* GaAlSb₂ in P-4m2, +2% uniaxial strain parallel to [110]: PET-OMat-S (machine-learned potential) mean atomic volume 30.4 A^3/atom
* MgO in Cmc2₁, using the CoO cell parameters: PBEsol calculated band gap 3.83 eV; vs measured: unstrained MgO (Fm-3m): band gap 7.8 eV (direct)
* Al in Fm-3m: revPBE mean density of states in a window of roughly ±0.2 eV centred on EF 0.385 states/eV per atom, mean magnitude of the group velocity on the Fermi surface 15.11 10⁵ m/s
* Cd₅S₄Se in R3m: PET-MAD-S 1.6 (machine-learned potential) ΔEf -0.81 eV per atom
* GeS, 2D sheet: LDA (VWN) calculated band gap 1.60 eV
* ZrTi₃N₄ in Cmmm, +2% uniaxial strain parallel to [100]: CHGNet 0.3.0 (machine-learned potential) mean atomic volume 10.4 A^3/atom
* Pr₂CuS₄ in I4/mmm, pressure: 3 GPa: MACE-MPA-0 (machine-learned potential) mean atomic volume 20.9 A^3/atom
* ilmenite-type MnSnO₃ in R-3, +0.75% uniaxial strain parallel to [1-100]: PET-OMat-S (machine-learned potential) strain-induced change in total energy 0.353 meV atom⁻¹, tension-positive uniaxial stress 1.259 GPa